Relaxed structures from a DFT study of the reaction O-H* + MnCp2 → O-Mn(C5H5)* + CpH (first ligand exchange) on hydroxylated α-Al2O3(0001), with 15.3 bridging OH per nm²

They can include metastable forms and reference structures, such as a clean host or a free molecule. Learned potentials proposed many of the starting structures, and made any amorphous part.

A slab (Al49C5H25MnO84, net moment 1 μB), relaxed in r2SCAN+rVV10 with the first 35 atoms held:
164
Lattice="12.5758 0 0 -6.2879 10.891 0 0 0 25" pbc="T T F"
Al 0.001 0 6
Al 8.085 1.556 6
Al 3.594 3.112 6
Al -0.897 4.668 6
Al 7.187 6.224 6
Al 2.696 7.78 6
Al -1.796 9.335 6
O 11.002 0.59 6.137
O 1.299 1.069 6.137
O 3.871 1.453 6.137
O 6.511 2.146 6.137
O 9.383 2.625 6.137
O -0.621 3.009 6.137
O 2.019 3.702 6.137
O 4.892 4.181 6.137
O 7.464 4.565 6.137
O -2.472 5.258 6.137
O 0.401 5.737 6.137
O 2.972 6.121 6.137
O 5.612 6.814 6.137
O -4.091 7.293 6.137
O -1.519 7.677 6.137
O 1.121 8.369 6.137
O 3.994 8.848 6.137
O 6.565 9.233 6.137
O -3.37 9.925 6.137
O -0.498 10.404 6.137
O 2.074 10.789 6.137
Al 5.391 1.038 7.002
Al 0.899 2.594 7.002
Al 8.984 4.149 7.002
Al 4.492 5.705 7.002
Al 0.001 7.261 7.002
Al -4.491 8.817 7.002
Al 3.594 10.373 7.002
Al 2.696 0.517 7.281
Al 10.779 2.073 7.282
Al 6.291 3.63 7.281
Al 1.796 5.19 7.278
Al -2.694 6.744 7.279
Al 5.39 8.298 7.281
Al 0.899 9.855 7.282
O 4.271 0.072 8.285
O 6.786 0.562 8.279
O 9.601 0.933 8.28
O -0.214 1.618 8.285
O 2.295 2.116 8.284
O 5.104 2.492 8.283
O 7.871 3.174 8.283
O 10.386 3.665 8.281
O 0.612 4.039 8.28
O 3.377 4.731 8.277
O 5.892 5.223 8.279
O 8.703 5.596 8.279
O -1.12 6.291 8.27
O 1.398 6.785 8.275
O 4.212 7.157 8.272
O 6.975 7.84 8.281
O -3.091 8.339 8.278
O -0.289 8.716 8.275
O 2.48 9.404 8.276
O 4.994 9.892 8.276
O -4.774 10.268 8.281
Al 3.593 3.115 9.143
Al -0.904 4.673 9.142
Al 8.088 1.55 9.158
Al 7.196 6.218 9.152
Al 2.699 7.789 9.159
Al -1.798 9.339 9.161
Al 6.288 10.881 9.151
Al 5.387 1.043 9.617
Al 0.895 2.584 9.606
Al 8.983 4.139 9.617
Al 4.501 5.714 9.598
Al -0.005 7.278 9.602
Al -4.487 8.806 9.615
Al 3.588 10.366 9.616
O 0.186 5.618 10.424
O 2.98 6.351 10.426
O 8.36 0.13 10.458
O 11.19 0.463 10.473
O 1.111 0.958 10.479
O 3.854 1.693 10.475
O 6.69 2.044 10.471
O 9.205 2.516 10.478
O -0.605 3.205 10.494
O 2.191 3.612 10.475
O 4.696 4.088 10.476
O 7.465 4.783 10.466
O -2.283 5.123 10.47
O 5.807 6.693 10.462
O 8.314 7.179 10.472
O -1.516 7.891 10.464
O 1.3 8.274 10.451
O 3.806 8.736 10.463
O 6.562 9.439 10.463
O -3.182 9.801 10.469
O -0.693 10.305 10.465
Al 1.772 5.275 11.293
Al 2.7 0.502 11.373
Al 10.784 2.043 11.407
Al 6.291 3.631 11.396
Al -2.664 6.728 11.395
Al 5.375 8.267 11.389
Al 0.903 9.878 11.397
Al 8.066 1.58 11.739
Al 3.571 3.159 11.705
Al -0.907 4.636 11.717
Al 7.185 6.237 11.722
Al -1.784 9.345 11.746
Al 6.257 10.85 11.72
Al 2.635 7.779 11.761
O 1.483 6.654 12.542
O 4.206 7.285 12.543
O 4.049 0.006 12.609
O 6.913 0.474 12.58
O 9.607 1.087 12.568
O 2.373 2.079 12.618
O 5.081 2.681 12.581
O 7.658 3.104 12.634
O -2.001 3.514 12.627
O 0.696 4.311 12.64
O 3.162 4.71 12.629
O 6.042 5.117 12.607
H 3.916 5.335 12.637
O 8.727 5.756 12.572
O -1.292 6.148 12.623
O 6.769 7.75 12.627
O -2.898 8.202 12.629
H 7.518 8.368 12.642
O -0.244 8.995 12.628
O 2.282 9.33 12.612
O 5.129 9.733 12.604
H 3.047 9.927 12.636
O -4.755 10.437 12.555
H 4.818 0.601 12.654
O -0.441 1.448 12.677
H 1.085 3.425 12.687
H 8.399 3.732 12.66
H -0.424 6.585 12.669
H 0.407 1.897 12.759
H 0.18 8.154 12.845
H 7.141 0.105 13.436
H 6.412 4.843 13.449
H 9.771 1.293 13.487
H 2.729 1.812 13.472
H 5.256 2.92 13.491
H -1.636 3.274 13.481
H 8.886 6.023 13.477
H 4.334 7.45 13.478
H -2.482 7.943 13.456
H 5.478 9.452 13.452
H -4.534 10.55 13.478
Mn 1.805 5.442 14.027
H 1.744 7.823 15.387
C 1.767 6.754 15.547
H -0.413 6.188 15.627
C 0.625 5.893 15.679
C 2.943 5.938 15.662
H 3.97 6.278 15.667
C 1.105 4.572 15.893
C 2.509 4.592 15.888
H 0.493 3.684 15.977
H 3.15 3.726 15.986

A slab (Al49C5H25MnO84, net moment 1 μB), relaxed in r2SCAN+rVV10 with the first 35 atoms held:
164
Lattice="12.5758 0 0 -6.2879 10.891 0 0 0 25" pbc="T T F"
Al 0.001 0 6
Al 8.085 1.556 6
Al 3.594 3.112 6
Al -0.897 4.668 6
Al 7.187 6.224 6
Al 2.696 7.78 6
Al -1.796 9.335 6
O 11.002 0.59 6.137
O 1.299 1.069 6.137
O 3.871 1.453 6.137
O 6.511 2.146 6.137
O 9.383 2.625 6.137
O -0.621 3.009 6.137
O 2.019 3.702 6.137
O 4.892 4.181 6.137
O 7.464 4.565 6.137
O -2.472 5.258 6.137
O 0.401 5.737 6.137
O 2.972 6.121 6.137
O 5.612 6.814 6.137
O -4.091 7.293 6.137
O -1.519 7.677 6.137
O 1.121 8.369 6.137
O 3.994 8.848 6.137
O 6.565 9.233 6.137
O -3.37 9.925 6.137
O -0.498 10.404 6.137
O 2.074 10.789 6.137
Al 5.391 1.038 7.002
Al 0.899 2.594 7.002
Al 8.984 4.149 7.002
Al 4.492 5.705 7.002
Al 0.001 7.261 7.002
Al -4.491 8.817 7.002
Al 3.594 10.373 7.002
Al 2.695 0.517 7.281
Al 10.779 2.073 7.282
Al 6.291 3.63 7.28
Al 1.796 5.191 7.278
Al -2.694 6.744 7.279
Al 5.39 8.298 7.281
Al 0.9 9.854 7.282
O 4.272 0.07 8.286
O 6.786 0.561 8.28
O 9.599 0.933 8.28
O -0.216 1.62 8.285
O 2.295 2.114 8.284
O 5.104 2.489 8.283
O 7.871 3.174 8.283
O 10.386 3.666 8.282
O 0.613 4.039 8.279
O 3.379 4.728 8.273
O 5.894 5.223 8.278
O 8.703 5.597 8.279
O -1.12 6.292 8.272
O 1.399 6.785 8.273
O 4.214 7.158 8.271
O 6.974 7.842 8.281
O -3.094 8.341 8.277
O -0.288 8.717 8.275
O 2.481 9.403 8.278
O 4.993 9.893 8.278
O -4.777 10.269 8.282
Al 3.593 3.115 9.14
Al -0.902 4.673 9.148
Al 8.088 1.551 9.155
Al 7.196 6.219 9.152
Al 2.701 7.784 9.164
Al -1.799 9.335 9.155
Al 6.284 10.885 9.151
Al 5.386 1.039 9.615
Al 0.893 2.589 9.606
Al 8.986 4.143 9.617
Al 4.505 5.711 9.596
Al -0.006 7.276 9.605
Al -4.495 8.809 9.613
Al 3.586 10.363 9.618
O 0.194 5.62 10.423
O 2.989 6.344 10.416
O 1.304 8.266 10.45
O 8.357 0.123 10.464
O 11.184 0.47 10.474
O 1.103 0.962 10.478
O 3.854 1.686 10.475
O 6.69 2.037 10.472
O 9.203 2.517 10.477
O -0.603 3.215 10.495
O 2.197 3.607 10.471
O 4.702 4.082 10.473
O 7.467 4.783 10.466
O -2.28 5.13 10.472
O 5.809 6.692 10.461
O 8.311 7.182 10.469
O -1.524 7.905 10.457
O 3.799 8.738 10.471
O 6.556 9.442 10.464
O -3.192 9.812 10.469
O -0.693 10.304 10.471
Al 1.787 5.267 11.294
Al 2.682 0.511 11.375
Al 10.785 2.062 11.406
Al 6.295 3.629 11.393
Al -2.668 6.734 11.389
Al 5.37 8.268 11.391
Al 0.901 9.851 11.389
Al 8.064 1.573 11.729
Al 3.58 3.147 11.7
Al -0.888 4.672 11.73
Al 7.182 6.239 11.722
Al -1.82 9.365 11.734
Al 6.242 10.854 11.721
Al 2.624 7.762 11.779
O 1.543 6.6 12.543
O 4.214 7.288 12.54
O 4.036 0.014 12.622
O 6.928 0.451 12.602
O 9.603 1.1 12.573
O 2.371 2.074 12.611
O 5.091 2.661 12.578
O 7.659 3.096 12.632
O -1.991 3.54 12.63
O 0.703 4.301 12.641
O 3.188 4.675 12.639
O 6.045 5.11 12.608
H 3.934 5.306 12.644
O 8.725 5.759 12.569
O -1.282 6.201 12.605
H -0.484 6.765 12.637
O 6.767 7.751 12.628
O -2.928 8.217 12.623
H 7.519 8.364 12.643
O -0.277 8.894 12.555
O 2.258 9.316 12.638
O 5.119 9.737 12.607
O -4.768 10.443 12.556
H 4.798 0.619 12.656
O -0.451 1.454 12.679
H 1.083 3.41 12.673
H 8.404 3.721 12.657
H 3.028 9.909 12.656
H 0.396 1.902 12.766
H 7.285 0.158 13.444
H 6.422 4.836 13.447
H -2.51 7.924 13.437
H 9.769 1.334 13.486
H 2.72 1.815 13.47
H 5.253 2.926 13.483
H -1.62 3.294 13.48
H 8.886 6.017 13.477
H 4.351 7.419 13.478
H -0.038 8.991 13.475
H 5.47 9.452 13.453
H -4.556 10.564 13.48
Mn 1.828 5.417 14.027
H 1.807 7.807 15.372
C 1.811 6.738 15.536
H -0.377 6.197 15.628
C 0.658 5.893 15.682
C 2.978 5.908 15.653
H 4.009 6.237 15.656
C 1.123 4.568 15.905
C 2.527 4.57 15.894
H 0.5 3.689 16.003
H 3.156 3.697 15.999

A slab (Al49C5H25MnO84, net moment 1 μB), relaxed in r2SCAN+rVV10 with the first 35 atoms held:
164
Lattice="12.5758 0 0 -6.2879 10.891 0 0 0 25" pbc="T T F"
Al 0.001 0 6
Al 8.085 1.556 6
Al 3.594 3.112 6
Al -0.897 4.668 6
Al 7.187 6.224 6
Al 2.696 7.78 6
Al -1.796 9.335 6
O 11.002 0.59 6.137
O 1.299 1.069 6.137
O 3.871 1.453 6.137
O 6.511 2.146 6.137
O 9.383 2.625 6.137
O -0.621 3.009 6.137
O 2.019 3.702 6.137
O 4.892 4.181 6.137
O 7.464 4.565 6.137
O -2.472 5.258 6.137
O 0.401 5.737 6.137
O 2.972 6.121 6.137
O 5.612 6.814 6.137
O -4.091 7.293 6.137
O -1.519 7.677 6.137
O 1.121 8.369 6.137
O 3.994 8.848 6.137
O 6.565 9.233 6.137
O -3.37 9.925 6.137
O -0.498 10.404 6.137
O 2.074 10.789 6.137
Al 5.391 1.038 7.002
Al 0.899 2.594 7.002
Al 8.984 4.149 7.002
Al 4.492 5.705 7.002
Al 0.001 7.261 7.002
Al -4.491 8.817 7.002
Al 3.594 10.373 7.002
Al 2.694 0.519 7.279
Al 10.781 2.077 7.282
Al 6.29 3.631 7.281
Al 1.795 5.186 7.28
Al -2.694 6.741 7.28
Al 5.392 8.299 7.281
Al 0.9 9.856 7.28
O 4.28 0.065 8.284
O 6.79 0.557 8.283
O 9.6 0.933 8.28
O -0.214 1.62 8.279
O 2.3 2.111 8.271
O 5.109 2.488 8.281
O 7.867 3.175 8.282
O 10.379 3.67 8.277
O 0.613 4.048 8.279
O 3.379 4.734 8.28
O 5.888 5.225 8.279
O 8.697 5.599 8.278
O -1.12 6.294 8.274
O 1.4 6.789 8.274
O 4.207 7.156 8.28
O 6.97 7.845 8.279
O -3.092 8.338 8.278
O -0.284 8.715 8.284
O 2.479 9.401 8.283
O 4.994 9.895 8.28
O -4.772 10.267 8.277
Al 3.594 3.105 9.144
Al 2.696 7.779 9.147
Al -1.801 9.335 9.15
Al 0.008 0 9.155
Al 8.09 1.556 9.153
Al -0.907 4.669 9.165
Al 7.187 6.221 9.151
Al 5.392 1.034 9.616
Al 0.891 2.591 9.609
Al 8.982 4.15 9.617
Al 4.491 5.705 9.61
Al -0.01 7.275 9.597
Al -4.492 8.817 9.61
Al 3.604 10.378 9.613
O 2.218 3.585 10.439
O 0.196 5.662 10.436
O 8.37 0.12 10.463
O 11.192 0.485 10.472
O 1.122 0.965 10.463
O 3.875 1.672 10.467
O 6.694 2.027 10.476
O 9.196 2.521 10.472
O -0.618 3.236 10.457
O 4.7 4.08 10.479
O 7.453 4.783 10.463
O -2.286 5.136 10.47
O 2.962 6.338 10.465
O 5.795 6.704 10.464
O 8.291 7.182 10.458
O -1.523 7.897 10.473
O 1.307 8.25 10.482
O 3.82 8.739 10.462
O 6.573 9.462 10.463
O -3.18 9.814 10.463
O -0.672 10.288 10.482
Al 1.746 5.165 11.314
Al 2.704 0.516 11.396
Al 10.79 2.093 11.397
Al 6.287 3.626 11.395
Al -2.72 6.713 11.374
Al 5.417 8.31 11.392
Al 0.926 9.85 11.374
Al -0.013 0.041 11.73
Al 8.068 1.575 11.726
Al 3.566 3.135 11.714
Al 7.146 6.239 11.724
Al 2.735 7.788 11.717
Al -1.817 9.338 11.714
Al -0.857 4.69 11.775
O 4.259 7.312 12.55
O 6.949 0.415 12.616
O 9.608 1.107 12.576
O -0.406 1.565 12.626
O 2.448 2.008 12.592
O 5.098 2.662 12.576
O 7.654 3.09 12.634
O -2.016 3.562 12.63
O 0.683 4.334 12.562
O 3.149 4.691 12.622
O 6.022 5.108 12.613
O 8.677 5.747 12.557
O -1.403 6.203 12.64
O 6.778 7.771 12.622
O -2.971 8.226 12.582
H 7.545 8.369 12.637
O -0.268 8.816 12.619
O 2.288 9.308 12.612
O 5.148 9.79 12.604
O -4.761 10.445 12.571
O -2.203 10.855 12.633
H 4.824 0.595 12.659
H 0.324 2.212 12.661
H 8.402 3.711 12.66
H 3.898 5.315 12.664
O 1.643 6.686 12.695
H -0.801 6.946 12.739
H 3.037 9.927 12.657
H 0.858 7.234 12.836
H 7.373 0.147 13.436
H -1.588 3.288 13.446
H 6.412 4.838 13.448
H 5.514 9.503 13.443
H 9.772 1.386 13.476
H 2.767 1.789 13.469
H 5.268 2.913 13.484
H 8.894 5.952 13.465
H 4.374 7.482 13.484
H -2.687 7.976 13.463
H -0.169 9.23 13.48
H -4.596 10.697 13.479
Mn 1.667 5.111 14.04
H 1.039 2.743 15.58
H -0.691 4.812 15.557
C 0.384 4.878 15.645
C 1.297 3.787 15.693
C 1.147 6.087 15.731
H 3.511 3.719 15.798
C 2.603 4.307 15.795
C 2.539 5.729 15.833
H 0.745 7.091 15.768
H 3.374 6.401 15.976

A slab (Al49C5H25MnO84, net moment 5 μB), relaxed in r2SCAN+rVV10 with the first 35 atoms held:
164
Lattice="12.5758 0 0 -6.2879 10.891 0 0 0 25" pbc="T T F"
Al 0.001 0 6
Al 8.085 1.556 6
Al 3.594 3.112 6
Al -0.897 4.668 6
Al 7.187 6.224 6
Al 2.696 7.78 6
Al -1.796 9.335 6
O 11.002 0.59 6.137
O 1.299 1.069 6.137
O 3.871 1.453 6.137
O 6.511 2.146 6.137
O 9.383 2.625 6.137
O -0.621 3.009 6.137
O 2.019 3.702 6.137
O 4.892 4.181 6.137
O 7.464 4.565 6.137
O -2.472 5.258 6.137
O 0.401 5.737 6.137
O 2.972 6.121 6.137
O 5.612 6.814 6.137
O -4.091 7.293 6.137
O -1.519 7.677 6.137
O 1.121 8.369 6.137
O 3.994 8.848 6.137
O 6.565 9.233 6.137
O -3.37 9.925 6.137
O -0.498 10.404 6.137
O 2.074 10.788 6.137
Al 5.39 1.038 7.002
Al 0.899 2.594 7.002
Al 8.984 4.149 7.002
Al 4.492 5.705 7.002
Al 0.001 7.261 7.002
Al -4.49 8.817 7.002
Al 3.594 10.373 7.002
Al 2.695 0.52 7.28
Al 10.781 2.076 7.282
Al 6.29 3.631 7.281
Al 1.795 5.186 7.281
Al -2.694 6.74 7.28
Al 5.391 8.299 7.282
Al 0.9 9.855 7.28
O 4.279 0.065 8.284
O 6.79 0.557 8.281
O 9.6 0.932 8.278
O -0.213 1.62 8.278
O 2.3 2.114 8.274
O 5.108 2.487 8.279
O 7.866 3.175 8.281
O 10.379 3.671 8.275
O 0.614 4.049 8.28
O 3.378 4.734 8.28
O 5.888 5.226 8.277
O 8.697 5.6 8.277
O -1.118 6.292 8.277
O 1.4 6.787 8.277
O 4.206 7.155 8.281
O 6.969 7.846 8.279
O -3.092 8.338 8.279
O -0.284 8.714 8.283
O 2.479 9.4 8.283
O 4.995 9.895 8.28
O -4.772 10.268 8.278
Al 3.595 3.108 9.142
Al -1.8 9.334 9.15
Al 0.007 0.002 9.154
Al 8.09 1.556 9.151
Al -0.907 4.667 9.163
Al 7.186 6.221 9.15
Al 2.695 7.779 9.152
Al 5.392 1.033 9.614
Al 0.893 2.596 9.613
Al 8.981 4.149 9.615
Al 4.489 5.705 9.612
Al -0.008 7.271 9.601
Al -4.493 8.818 9.61
Al 3.603 10.376 9.611
O 8.369 0.12 10.461
O 11.192 0.484 10.469
O 1.122 0.968 10.466
O 3.874 1.671 10.465
O 6.694 2.026 10.473
O 9.195 2.519 10.467
O -0.624 3.235 10.452
O 2.214 3.589 10.454
O 4.707 4.075 10.467
O 7.454 4.785 10.461
O -2.287 5.138 10.468
O 0.199 5.659 10.452
O 2.964 6.337 10.473
O 5.795 6.704 10.465
O 8.291 7.183 10.457
O -1.523 7.895 10.474
O 1.307 8.253 10.477
O 3.82 8.74 10.464
O 6.573 9.464 10.464
O -3.182 9.815 10.464
O -0.674 10.288 10.479
Al 2.702 0.516 11.397
Al 10.785 2.089 11.391
Al 6.293 3.625 11.391
Al 1.748 5.174 11.352
Al -2.722 6.715 11.375
Al 5.415 8.311 11.392
Al 0.925 9.85 11.371
Al -0.014 0.042 11.728
Al 8.065 1.573 11.725
Al 3.58 3.125 11.703
Al 7.146 6.24 11.724
Al 2.732 7.791 11.724
Al -1.818 9.34 11.714
Al -0.87 4.686 11.765
O 6.945 0.416 12.611
O 9.605 1.103 12.572
O -0.415 1.565 12.622
O 2.462 2.013 12.611
O 5.11 2.656 12.571
O 7.658 3.091 12.629
O -2.033 3.562 12.617
O 0.651 4.304 12.583
O 3.189 4.675 12.611
O 6.024 5.106 12.611
O 8.676 5.75 12.557
O -1.401 6.2 12.644
O 4.261 7.317 12.557
O 6.778 7.772 12.622
O -2.971 8.227 12.581
H 7.546 8.369 12.639
O -0.27 8.817 12.613
O 2.287 9.316 12.611
O 5.149 9.792 12.605
O -4.763 10.453 12.576
O -2.202 10.858 12.631
H 4.829 0.594 12.656
H 0.31 2.216 12.657
H 8.411 3.706 12.653
H 3.944 5.293 12.652
O 1.642 6.695 12.696
H -0.804 6.95 12.721
H 3.033 9.94 12.651
H 0.843 7.231 12.792
H 7.363 0.149 13.434
H -1.624 3.29 13.444
H 6.412 4.831 13.445
H 5.52 9.507 13.444
H 9.775 1.374 13.474
H 2.825 1.765 13.465
H 5.254 2.924 13.479
H 8.891 5.952 13.466
H 4.384 7.511 13.485
H -2.694 7.982 13.466
H -0.164 9.222 13.478
H -4.609 10.723 13.481
Mn 1.67 4.876 14.148
H 3.75 2.827 15.735
H 4.504 5.404 15.651
C 3.112 3.683 15.913
C 3.513 5.038 15.881
C 1.737 3.634 16.235
C 2.384 5.837 16.176
H 2.369 6.915 16.258
H 1.139 2.741 16.353
C 1.278 4.968 16.401
H 0.287 5.267 16.71

A slab (Al49C5H25MnO84, net moment 5 μB), relaxed in r2SCAN+rVV10 with the first 35 atoms held:
164
Lattice="12.5758 0 0 -6.2879 10.891 0 0 0 25" pbc="T T F"
Al 0.001 0 6
Al 8.085 1.556 6
Al 3.594 3.112 6
Al -0.897 4.668 6
Al 7.187 6.224 6
Al 2.696 7.78 6
Al -1.796 9.335 6
O 11.002 0.59 6.137
O 1.299 1.069 6.137
O 3.871 1.453 6.137
O 6.511 2.146 6.137
O 9.383 2.625 6.137
O -0.621 3.009 6.137
O 2.019 3.702 6.137
O 4.892 4.181 6.137
O 7.464 4.565 6.137
O -2.472 5.258 6.137
O 0.401 5.737 6.137
O 2.972 6.121 6.137
O 5.612 6.814 6.137
O -4.091 7.293 6.137
O -1.519 7.677 6.137
O 1.121 8.369 6.137
O 3.994 8.848 6.137
O 6.565 9.233 6.137
O -3.37 9.925 6.137
O -0.498 10.404 6.137
O 2.074 10.788 6.137
Al 5.39 1.038 7.002
Al 0.899 2.594 7.002
Al 8.984 4.149 7.002
Al 4.492 5.705 7.002
Al 0.001 7.261 7.002
Al -4.49 8.817 7.002
Al 3.594 10.373 7.002
Al 2.695 0.522 7.281
Al 10.78 2.075 7.28
Al 6.286 3.631 7.283
Al 1.8 5.183 7.282
Al -2.695 6.742 7.281
Al 5.393 8.298 7.279
Al 0.898 9.857 7.279
O 4.28 0.065 8.279
O 6.79 0.559 8.283
O 9.597 0.932 8.279
O -0.219 1.618 8.28
O 2.296 2.109 8.272
O 5.107 2.488 8.281
O 7.868 3.178 8.281
O 10.379 3.672 8.277
O 0.609 4.048 8.275
O 3.378 4.73 8.281
O 5.891 5.226 8.275
O 8.699 5.601 8.278
O -1.115 6.293 8.286
O 1.393 6.791 8.281
O 4.209 7.157 8.273
O 6.974 7.846 8.277
O -3.086 8.338 8.278
O -0.28 8.714 8.287
O 2.472 9.4 8.284
O 4.991 9.894 8.278
O -4.773 10.266 8.279
Al 7.184 6.223 9.148
Al 2.703 7.779 9.133
Al -1.796 9.34 9.139
Al 8.085 1.559 9.15
Al 3.593 3.098 9.18
Al -0.901 4.665 9.15
Al -6.284 10.886 9.158
Al 5.383 1.055 9.618
Al 0.887 2.58 9.603
Al 8.975 4.153 9.612
Al 4.489 5.7 9.614
Al 0.002 7.263 9.613
Al -4.494 8.823 9.611
Al 3.601 10.374 9.608
O 2.195 3.566 10.433
O 2.935 6.346 10.427
O 8.37 0.123 10.464
O 11.187 0.475 10.469
O 1.108 0.961 10.465
O 3.879 1.679 10.469
O 6.696 2.04 10.476
O 9.198 2.521 10.466
O -0.632 3.233 10.456
O 4.699 4.083 10.471
O 7.463 4.792 10.465
O -2.291 5.151 10.467
O 0.21 5.641 10.476
O 5.804 6.705 10.453
O 8.314 7.191 10.457
O -1.504 7.907 10.486
O 1.285 8.257 10.525
O 3.801 8.742 10.455
O 6.564 9.456 10.462
O -3.179 9.821 10.461
O -0.674 10.3 10.477
Al 1.79 5.118 11.333
Al 2.703 0.555 11.387
Al 10.784 2.065 11.388
Al 6.271 3.645 11.405
Al -2.694 6.746 11.388
Al 5.405 8.29 11.407
Al 0.917 9.886 11.352
Al 12.556 0.008 11.737
Al 8.07 1.604 11.724
Al -0.945 4.677 11.726
Al 7.185 6.254 11.714
Al 2.743 7.742 11.68
Al -1.83 9.361 11.694
Al 3.543 3.263 11.814
O 0.578 4.223 12.547
O 6.961 0.446 12.599
H 4.8 0.66 12.62
O 9.599 1.092 12.572
O -0.425 1.539 12.625
O 2.443 2.014 12.604
H 0.33 2.152 12.644
O 5.091 2.694 12.599
O 7.648 3.108 12.636
O 10.511 3.544 12.608
O 3.063 4.757 12.594
O 6.036 5.153 12.585
O 8.72 5.773 12.567
O -1.333 6.205 12.637
H -0.557 6.776 12.639
O 4.256 7.364 12.576
O 6.805 7.78 12.604
O -2.925 8.235 12.611
H 7.553 8.399 12.623
O 2.297 9.286 12.632
O 5.119 9.773 12.595
O -4.753 10.444 12.559
O -2.197 10.884 12.626
H 8.39 3.736 12.673
H 4.405 6.404 12.67
O -0.284 8.972 12.729
H 3.065 9.886 12.728
O 1.675 6.711 12.809
H 2.337 5.966 13.115
H -1.661 3.275 13.437
H 0.889 4.404 13.432
H -2.536 7.96 13.444
H 5.397 9.402 13.436
H -0.459 9.658 13.395
H 7.311 0.23 13.47
H 9.776 1.358 13.474
H 2.791 1.749 13.458
H 5.278 2.963 13.499
H 6.31 4.935 13.477
H 8.865 6.039 13.474
H -4.592 10.657 13.478
Mn 1.247 8.196 14.14
H -0.925 10.339 15.541
H 7.869 0.42 15.556
C -0.026 9.782 15.772
C 1.293 10.29 15.772
C 0.028 8.416 16.14
C 2.171 9.246 16.137
H 3.244 9.319 16.239
H -0.817 7.756 16.279
C 1.393 8.082 16.382
H 1.762 7.136 16.752
